First-principles data

PBEsol run on CdCaLi [Imma] finished: D_calc = 3.65 g/cm^3, DOS at the Fermi level = 0.66 per eV per atom
rev-vdW-DF2 run on SnCl4 [P-43m] finished: D_calc = 2.83 g/cm^3, energy relative to the most stable decomposition products = 9 meV atom⁻¹
r2SCAN run on GaRu3SiP [P212121] finished: D_calc = 8.86 g/cm^3, energy relative to the most stable decomposition products = 53 meV atom⁻¹, E_coh per atom = 5.48 eV atom⁻¹
r2SCAN run on Zr3Ga7N9 [P3m1] finished: D_calc = 6.34 g/cm^3, energy relative to the most stable decomposition products = 54 meV atom⁻¹, E_coh per atom = 5.18 eV atom⁻¹, DOS at the Fermi level = 0.07 per eV per atom
r2SCAN run on Ca2CuH6 [I4/mmm] finished: D_calc = 2.94 g/cm^3, energy relative to the most stable decomposition products = 18 meV atom⁻¹, E_coh per atom = 2.88 eV atom⁻¹, DOS at the Fermi level = 0.10 per eV per atom
r2SCAN run on MoVB3 [Cmcm] finished: D_calc = 6.76 g/cm^3, energy relative to the most stable decomposition products = 16 meV atom⁻¹, E_coh per atom = 6.43 eV atom⁻¹, DOS at the Fermi level = 0.38 per eV per atom
r²SCAN+rVV10 run on Hg2CdZnSe4 [I-4] finished: D_calc = 6.88 g/cm^3, energy relative to the most stable decomposition products = 19 meV atom⁻¹, E_coh per atom = 2.41 eV atom⁻¹
PBEsol run on AuLuGe [P63mc] finished: D_calc = 12.65 g/cm^3, DOS at the Fermi level = 0.14 per eV per atom
r²SCAN+rVV10 run on WC-type ZrTe finished: D_calc = 7.57 g/cm^3, energy relative to the most stable decomposition products = -53 meV atom⁻¹, E_coh per atom = 5.32 eV atom⁻¹, DOS at the Fermi level = 0.12 per eV per atom
r2SCAN run on Rh6Mg4CaSb6 [Im-3m] finished: D_calc = 7.25 g/cm^3, energy relative to the most stable decomposition products = 196 meV atom⁻¹, E_coh per atom = 3.83 eV atom⁻¹, DOS at the Fermi level = 0.37 per eV per atom
r2SCAN run on IrKTe2 [P-3m1] finished: D_calc = 7.15 g/cm^3, energy relative to the most stable decomposition products = 17 meV atom⁻¹, E_coh per atom = 3.78 eV atom⁻¹
r²SCAN+rVV10 run on PbI2O6 [Pbcn] finished: D_calc = 6.68 g/cm^3, E_coh per atom = 3.23 eV atom⁻¹; vs experimental value: density 6.5 g/cm³ (orthorhombic, 298 K)